Simulation summary

Calculations on S-site Br in molybdenite (molybdenum disulphide) [P6_3/mmc, hexagonal] with DD-RSH-CAM yield a distance from the Br atom to its nearest neighbour, Mo (charge 0) of 2.58 Å, a displacement of the Br atom from the lattice site (charge 0) of 0.30 Å, a distance from the Br atom to its nearest neighbour, Mo (charge -1) of 2.65 Å and a displacement of the Br atom from the lattice site (charge -1) of 0.32 Å.

With DD-RSH-CAM, we obtain for Se-site Br in 2H-molybdenum diselenide [P6_3/mmc, hexagonal] a distance from the Br atom to its nearest neighbour, Mo (charge 0) of 2.57 Å, a displacement of the Br atom from the lattice site (charge 0) of 0.08 Å, a distance from the Br atom to its nearest neighbour, Mo (charge -1) of 2.66 Å and a displacement of the Br atom from the lattice site (charge -1) of 0.14 Å.